Simulation summary

crystal, space group, system, theory, remark, result
radium indium phosphide RaIn2P2, P6_3/mmc, -, EV93, -, calculated largest spacing between adjacent energy levels near the Fermi level 0.363 eV; calculated energy of the lowest unoccupied state relative to the highest occupied state 0.363 eV
ordered Hf0.5Ti0.5Br3, P-31m, "substitutional Se on the Br site (Se(Br)), 5.56% Se substitution", rVV10, -, N(E) within ~0.4 eV of E_F 0.396 states/eV per atom; spin polarization P close to the Fermi level 35.14 %; total spin moment per cell 0.996 μ_B; highest spin moment of any atom 1.054 μ_B
lead manganese iodide PbMn2I6, C2/m, "freestanding sheet, 1-layer-thick film", HSE12s, -, CBM depth below vacuum 2.94 eV
Ru2PtNiAl4, P4/mmm, -, r²SCAN-L, -, N(E) within ~0.4 eV of E_F 0.306 states/eV per atom
Mg2Rh intermetallic, P-62m, "substitutional Ag on the Mg site (Ag(Mg)) (12-fold site), 1-in-18 replacement", r²SCAN+SOC, -, N(E) within ~0.4 eV of E_F 0.352 states/eV per atom
Hf2Zr2S5Te3, Pm, "sheet, 1 layer", SCAN+rVV10, -, IP 5.19 eV
Ti4MnCu intermetallic, P4/mmm, -, r2SCAN meta-GGA, -, a-axis lattice constant 2.971 Å; c lattice constant 10.06 Å
Y3Pt2AuZn3 intermetallic, P31m, -, r2SCAN meta-GGA, -, a-axis lattice constant 7.319 Å; c lattice constant 3.838 Å
Y2PdGa2 intermetallic, C2/m, "(0 1 0) surface plane, film 8.6 angstroms in thickness", r2SCAN meta-GGA, -, mean nearest-neighbour (NN) spacing 2.682 Å; film thickness (nucleus to nucleus) 6.845 Å; closest atom–atom distance 2.448 Å
francium zinc selenide Fr2ZnSe2, Ibam, "substitutional Al on the Zn site (Al(Zn)), 1-in-6 replacement", HSE06 hybrid DFT, doubtful: it includes the strain energy of another functional's geometry, substitution energy E_sub 0.87 eV
LiNbO3-type ZnTiO3, R3c, "Mo substituting for Ti, 1 in 8", r²SCAN-L, -, total spin moment per cell 2 μ_B; highest spin moment of any atom 1.542 μ_B
B1 CrN, -, "substitutional Ta on the Cr site (Ta(Cr)), 1-in-16 replacement", DFT (PBEsol), not the ground state, N(E) within ~0.4 eV of E_F 0.905 states/eV per atom; spin polarization P close to the Fermi level 49.55 %; highest spin moment of any atom 1.919 μ_B